Computed values

Crystal, Method, Calculated electronic band gap [eV]
pyrite-type GeN₂, HSEsol, 3.80